DFT results

crystal & space group & case & method & remark & quadrupole coupling eQVzz/h of ⁹¹Zr [MHz] & net spin on the atom (in its Voronoi cell) [electrons] \\
\hline
monoclinic ZrO2 & P21/c & N replacing O, charge 0, spin 1/2, on the O site with 3 Zr at a mean 2.09 Å, about C1 symmetry, nucleus: Zr with 6 O at 2.05 to 2.27 Å and 1 N at 2.12 Å, 2.12 Å from the atom with the most spin & r2SCAN on HSE06 geometries & this charge is never the stable one & 24.4 & -0.006 \\